DFT results

Formula	Functional	Result
NV⁻ in 3C-SiC at (+1, +1, +1)% strain, 3.55% ¹³C and 0.5% ²⁹Si	PBE (216 sites) and PyCCE	¹³C isotropic hyperfine constant a at the C1 site 47.9 MHz; number of nuclear spins usable as memories per center 0.510; free-induction decay time T_2* 1.30 µs
NV⁻ in 3C-SiC with back Sn at (0, 0, +1)% strain, 2.1% ¹³C and 2.4% ²⁹Si	PBE (216 sites) and PyCCE	¹³C isotropic hyperfine constant a at the C1 site 74.3 MHz; number of nuclear spins usable as memories per center 0.482; free-induction decay time T_2* 0.844 µs; T_2,echo 1.54 ms
NV⁻ in diamond at (−2, 0, 0)% strain, 3.5% ¹³C	r2SCAN with core polarisation	¹³C isotropic hyperfine constant a at the C1 site 155 MHz